crystal	case	functional	shortest bond from adsorbate S to surface Ru [Å]	shortest bond from adsorbate H to surface Ru [Å]	shortest hydrogen bond (S-H···O, from the adsorbate's H to the acceptor) [Å]	largest change in C-H bond length on adsorption [Å]	largest change in S-C bond length on adsorption [Å]
HexSH adsorbed on Ru(0001), with a quarter layer of O in hcp hollows (2×2)	adsorbed as the whole molecule, 0.99 per square nanometre	r2SCAN+rVV10	2.40	2.04	2.21	0.030	0.011